Computed values

* MoSSe [P-6m2], +1% biaxial strain in the (0001) plane: PBE+D3(BJ) mean electron mass 0.61 electron masses
* GaPO<sub>4</sub> [I-4]: DFT-r2SCAN (remark: doubtful) hole mass (harmonic mean over directions) 4.591 m_e
* ordered Ga<sub>0.5</sub>Al<sub>0.5</sub>Sb [F-43m]: DFT-HSE06 (remark: doubtful: it includes the strain energy of another functional's geometry) energy relative to the P-4m2 order -0.470 meV/atom
* ordered Al<sub>0.75</sub>In<sub>0.25</sub> [I4/mmm]: DFT-PBEsol (remark: without LO-TO splitting) top optical phonon 254 cm⁻¹
* Nb<sub>2</sub>CN [Pmm2], +1% biaxial strain in the (100) plane: DFT-PBE density of states within about 0.2 eV of the Fermi level 0.569 states/eV per atom, mean Fermi velocity 3.532 10⁵ m/s, energy relative to the unstrained cell 4.590 meV/atom, mean in-plane stress, positive in tension 6.353 GPa
* ordered Cd<sub>0.5</sub>Zn<sub>0.5</sub>Te [R3m]: DFT (LDA) theoretical band gap 0.72 eV
* ordered MoS<sub>0.5</sub>Se<sub>1.5</sub> [Pmn2<sub>1</sub>], -2.4% biaxial strain in the (001) plane: optB88-vdW (remark: doubtful) mean electron mass 0.51 electron masses
* ordered AlP<sub>0.5</sub>As<sub>0.5</sub> [P-4m2], -2.4% biaxial strain in the (001) plane: GFN1-xTB (tight binding) volume 21.0 Å³ per atom
* A-type Y<sub>2</sub>O<sub>3</sub> [P-3m1]: LAK theoretical band gap 4.77 eV [experiment: Y2O3 (cubic, Ia-3): band gap = 5.6 eV]
* 4H-ZnS [P6<sub>3</sub>mc], -0.75% biaxial strain in the (0001) plane: r2SCANh theoretical smallest direct gap 3.541 eV [experiment: unstrained ZnS (4H, P63mc): band gap = 3.85 eV]
* NbSiC<sub>2</sub> [P3m1], -2.4% biaxial strain in the (0001) plane: DFT-PBE lattice constant a 3.141 Å, lattice constant c 11.19 Å, density 5.040 g/cm³, mean distance to the nearest neighbour 1.956 Å, shortest distance from C to its first shell of neighbours 1.900 Å, longest distance from C to its first shell of neighbours 2.078 Å
* ordered ZnSn<sub>0.5</sub>Ge<sub>0.5</sub>N<sub>2</sub> [Pc]: DFT-PBE lattice constant a 5.393 Å, lattice constant b 5.713 Å, lattice constant c 8.549 Å, density 6.138 g/cm³, mean distance to the nearest neighbour 1.951 Å, β of the conventional cell 129.0 °
* Cu<sub>3</sub>NiPt<sub>2</sub> [Cm], -1% biaxial strain in the (001) plane: DFT-PBEsol theoretical band gap 0.00 eV
* h-WO<sub>3</sub> [P6/mmm]: DFT-PBE shear modulus (Hill average) 112.9 GPa, Young's modulus (Hill average) 279.5 GPa, elastic constant C11 373.5 GPa, elastic constant C12 87.66 GPa, elastic constant C13 30.98 GPa
* MgS [P6<sub>3</sub>mc], at 6 GPa: WC theoretical band gap 3.72 eV
* ordered Hf<sub>0.5</sub>Zr<sub>0.5</sub>WRe [Imm2]: DFT-PBEsol density of states within about 0.2 eV of the Fermi level 0.639 states/eV per atom